Computed values

We ran hybrid DFT (HSE06) on the point defect Tc_{In} in c-indium oxide (charge +3, spin 1/2, on the In site with 6 O at a mean 2.19 Å, about C2 symmetry, nucleus: In with 6 O at 2.10 to 2.39 Å, 3.92 Å from the atom with the most spin, mean of 2 alike) (remark: the isotropic part lacks core polarization) and found that its Fermi contact hyperfine parameter a of ¹¹⁵In is 10.9 MHz and its ¹¹⁵In dipolar hyperfine coupling T (A∥ = A_iso + 2T) is 0.67 MHz.